First-principles data

Task: estimate the optB88-vdW result for ordered Sn2Ge2H3Cl5 [No. 2] (remark: doubtful: it includes the strain energy of another functional's geometry).
Answer: enthalpy of formation -0.45 eV/atom

Q: What does HSE06 give for W2Hf3C2N3 [No. 160] (remark: doubtful: it includes the strain energy of another functional's geometry)?
A: The enthalpy of formation is -0.81 eV/atom.

Task: estimate the MACE-MPA-0 (machine-learned potential) result for Al6Co2Nb [No. 69].
Answer: enthalpy of formation -0.28 eV/atom

Q: What does r²SCAN give for ordered InAu2Sb0.5P0.5 [No. 139]?
A: The enthalpy of formation is -0.02 eV/atom.

Q: What does PBEsol give for ZnAuIr2Ba4 [No. 187]?
A: The enthalpy of formation is -0.24 eV/atom.

Q: What does LDA give for RhCs2F6 [No. 164] (remark: doubtful: it includes the strain energy of another functional's geometry)?
A: The enthalpy of formation is -2.41 eV/atom.

Task: estimate the HSE06 result for Sr2AuGa [Amm2].
Answer: enthalpy of formation -0.53 eV/atom

Task: estimate the PET-OMat-S+D3(BJ) (machine-learned potential) result for Al3Ga3As2Sb4 [No. 156].
Answer: enthalpy of formation -0.11 eV/atom

Task: estimate the PBEsol result for InAu2Ni2Pd [No. 156].
Answer: enthalpy of formation -0.06 eV/atom

Task: estimate the TM result for VRuCu2 [P4/mmm] (remark: doubtful).
Answer: enthalpy of formation 0.01 eV/atom

Q: What does MS0 give for In3PAs2 [No. 6] (Pm atomic arrangement with 44% mixed pairs) (remark: doubtful: it includes the strain energy of another functional's geometry)?
A: The enthalpy of formation is -0.25 eV/atom.

Task: estimate the HSE06 result for Re2WV2 [No. 166].
Answer: enthalpy of formation -0.35 eV/atom

Task: estimate the r²SCAN result for ordered Sn0.25Si0.75Te2 [No. 5].
Answer: enthalpy of formation -0.11 eV/atom

Task: estimate the rev-vdW-DF2 result for diphosphorus pentaselenide (P2Se5) [No. 12].
Answer: enthalpy of formation 0.01 eV/atom

Task: estimate the PBEsol result for Al7Ni2Mn2 [No. 12].
Answer: enthalpy of formation -0.39 eV/atom

Task: estimate the PBEsol result for PdLa2 [No. 166].
Answer: enthalpy of formation -0.39 eV/atom

Q: What does HSE06 give for CaCsSbCl6 [No. 149]?
A: The enthalpy of formation is -1.74 eV/atom.

Q: What does optPBE-vdW give for ordered Cd2Sn0.5Si0.5O4 [No. 156]?
A: The enthalpy of formation is -1.62 eV/atom.

Task: estimate the r²SCAN result for ordered Mg0.4Hg0.4Zn0.2Se [No. 160].
Answer: enthalpy of formation -0.83 eV/atom

Task: estimate the LDA result for La4PTe3 [No. 139] (remark: doubtful: it includes the strain energy of another functional's geometry).
Answer: enthalpy of formation -1.57 eV/atom

Task: estimate the PET-OMAD-S (machine-learned potential) result for In5Zr4Mg [No. 123].
Answer: enthalpy of formation -0.33 eV/atom

Task: estimate the HSE06 result for Nb2WMo5 [Imm2] (remark: doubtful: it includes the strain energy of another functional's geometry).
Answer: enthalpy of formation -0.07 eV/atom

Task: estimate the PBEsol result for CoFe2Si [Fm-3m].
Answer: enthalpy of formation -0.30 eV/atom

Q: What does r²SCAN give for AgYPo2 [Imma]?
A: The enthalpy of formation is -0.75 eV/atom.

Task: estimate the HSE06 result for LiKRbP [No. 186].
Answer: enthalpy of formation -0.33 eV/atom

Q: What does HSE06 give for Cu4AgPt3 [No. 25] (remark: doubtful: it includes the strain energy of another functional's geometry)?
A: The enthalpy of formation is -0.10 eV/atom.

Task: estimate the AM05 result for SnGa4Zn3Sr2 [No. 115] (remark: doubtful: it includes the strain energy of another functional's geometry).
Answer: enthalpy of formation -0.36 eV/atom

Task: estimate the PET-OMat-S (machine-learned potential) result for Sn2CoMg [No. 63].
Answer: enthalpy of formation -0.10 eV/atom

Q: What does mBEEF give for C11H24Cl6Al2Te2 [No. 2] (remark: doubtful: it includes the strain energy of another functional's geometry)?
A: The enthalpy of formation is -0.46 eV/atom.

Q: What does vdW-DF2 give for C16H22Br6F2Sb2Sn [No. 2]?
A: The enthalpy of formation is -0.29 eV/atom.

Q: What does LDA give for Ga3AgIr4 [No. 123]?
A: The enthalpy of formation is -0.19 eV/atom.

Task: estimate the PET-OMat-S (machine-learned potential) result for Pt5AgSi [P4/mmm].
Answer: enthalpy of formation -0.29 eV/atom